DFT results

Sn2Ag2Mg2Y (No. 166) by r2SCAN => dNN(Mg–Ag) 2.78 Å, dNN(Ag–Sn) 2.84 Å, dNN(Y–Sn) 3.18 Å
AuRhSr2 (No. 11) by r2SCAN => dNN(Rh–Au) 2.72 Å, dNN(Sr–Rh) 3.17 Å